DFT results

| Compound | Symmetry | Case | observed | Theory | Remark | Result |
|---|---|---|---|---|---|---|
| TiVO₄ | Cmmm | uniaxial strain ε = -3% along [010] | - | r²SCAN+rVV10 | - | electronic DOS in a window of about ±0.2 eV centered on the Fermi energy 0.596 states/eV per atom; spin polarisation near the Fermi level 100 %; maximum local spin moment 1.030 μB |
| In3AlNAs3 | P3m1 | - | - | PBE+D3 | without LO-TO splitting | highest-frequency Γ mode without LO–TO splitting 667 cm-1 |
| SnCl₄ (tin(IV) chloride) | P2/c | fixed ZrCl₄ cell | - | PBE | - | electron band mass 0.74 m0 |
| MgCdGa₄O₈ | F4̄3m | - | - | PBEsol | - | calculated energy gap 2.29 eV |
| CdZnGa4O8 | F-43m | -2.4% biaxial strain in the (110) plane | - | PBEsol | - | electron band mass 0.22 m0 |
| Fe₂SiO₄ (ferrous orthosilicate) | Fmm2 | +2.25% shear, axes [010] and [100] | unstrained Fe2SiO4 (fayalite, Pnma): ordered moment 4 μB (for Fe, 10 K, M2 site, neutron diffraction) | LDA | - | maximum local spin moment 3.249 μB; strain energy Es -3.892 meV/atom; shear stress -1.466 GPa |
| SrCu₂O₂ | I4₁/amd | (110) biaxial strain, ε∥ = +2%, ε⊥ = 0 | - | PBE | - | strain energy Es 6.764 meV/atom; direction-averaged in-plane stress σip (positive for tension) 3.612 GPa |
| In₂Ga₃B₃N₈ | Pm | - | - | LDA | - | calculated minimum direct band gap 0.573 eV |
| LiBO2 | P21/c | - | - | PBEsol | - | εs 5.4 |
| Ti4AlSi3 | I4/mmm | - | - | r2SCAN | - | ρ 4.298 g/cm^3; mean NN distance 2.739 angstrom; a 5.477 angstrom; c-axis lattice parameter 7.797 angstrom; mean distance between the aluminum site and the 12 closest atoms 2.745 angstrom |
| Sn₃CGe₂ | I4̄m2 | +1.5% (001) biaxial strain | - | r²SCAN+rVV10 | - | electronic DOS in a window of about ±0.2 eV centered on the Fermi energy 0.138 states/eV per atom |
| ordered Al₀.₇₅In₀.₂₅ | I4/mmm | -1% (001) biaxial strain | - | PBEsol | doubtful: the k-mesh, or the interpolation on it, may be too coarse | lowest q = 0 optical phonon frequency ν_opt (minus sign if imaginary) 122.5 cm-1 |
| ordered GaSe₀.₇₅S₀.₂₅ | P3m1 | (0001) biaxial strain, ε∥ = -3.6%, ε⊥ = 0 | - | PBE0@PBE | - | calculated minimum direct band gap 3.204 eV |
| FeF2 | P42/mnm | - | - | HSE06 | doubtful: the step to a band edge, which was taken from another method's bands, may not hold here | calculated minimum direct band gap 3.959 eV |
| Ge₂WCrTe₆ | - | 2D slab | - | PBEsol | - | E_vac − EF 4.57 eV |
| WSe₂ (tungsten diselenide) | - | 2D slab | - | rev-vdW-DF2 | - | E_vac − EF 5.17 eV |